DFT results

Formula & Symmetry & System & Method & Remark & Result \\
\hline
Ru$_2$CuAl$_6$ & #71 & - & PBEsol & - & DOS near E$_F$ (about ±0.2 eV) 0.514 states/eV per atom \\
CaCrH$_6$ & #148 & - & r2SCAN+rVV10 & - & calculated E$_{gap}$ 0.00 eV \\
LaMn2GeSi & I4mm & +0.5% biaxial strain in the (001) plane & MS-PBEl & - & atomic volume 17.7 A^3/atom \\
SrCaAsN & Cmcm & - & optB88-vdW & - & calculated E$_{gap}$ 0.00 eV \\
Be2Mg3Se2Te3 & R3m & on the lattice of Be2Cd3Se2Te3 & SCAN & - & electron band mass 0.23 m_e \\
Ba2RuBiO6 & Fm-3m & - & PBEsol & not the ground state & total magnetic moment per atom 0.30 μB per atom \\
BaP2HfO6 & R-3m & on the lattice of BaB2HfO6 & r²SCAN & doubtful: a control may not isolate what it is meant to, or may not be quite as described & Hill-averaged shear modulus G$_H$ 42.26 GPa; Young's modulus (Voigt–Reuss–Hill average) 113.6 GPa \\
Pt$_2$VS$_6$ & #12 & in the unit cell of Pt$_2$TaS$_6$ & rVV10 & - & DOS near E$_F$ (about ±0.2 eV) 0.476 states/eV per atom; near-E$_F$ spin polarization 91.91 %; maximum local spin moment 1.070 Bohr magnetons \\
La$_3$Pt$_3$InGaSn & #6 & - & HSE06 & - & DOS near E$_F$ (about ±0.2 eV) 0.532 states/eV per atom \\
TaNb$_2$W$_4$Mo & #166 & - & r²SCAN & - & cell length a 4.545 Å; lattice parameter c 22.17 Å; ρ 15.05 g/cm3; mean nearest-neighbour (NN) spacing 2.718 Å \\
Mo$_2$IrNiSi$_2$ & #216 & - & TPSS & - & DOS near E$_F$ (about ±0.4 eV) 0.952 states/eV per atom \\
KNaThCl$_6$ & #8 & - & PBEsol & - & mean Th-site bond distance (CN = 6) 2.672 Å \\